Compound; Symmetry; Method; Result; lab value
MgZnW₂N₄; P3̄m1; r²SCAN; "m_e* in the ab plane 0.63 m_0; conduction-band effective mass along c 0.52 m_0"; -
15R-ZnS; -; r²SCAN; "m_e* in the ab plane 0.21 m_0; conduction-band effective mass along c 0.20 m_0"; ZnS (wurtzite, P63mc): electron mass = 0.28 m_e (in the basal plane), electron mass = 0.28 m_e (along c)
Ba₆RhN₂Cl₃; C2/m; r2SCAN+rVV10; "conduction-band effective mass at 4° from [101] 1.1 m_0; conduction-band effective mass at 2° from [101̄] 2.2 m_0; electron effective mass along b 4.9 m_0"; -
EuAg₂SiS₄; I222; r²SCAN; "electron effective mass along a 0.22 m_0; electron effective mass along b 0.34 m_0; conduction-band effective mass along c 0.50 m_0"; -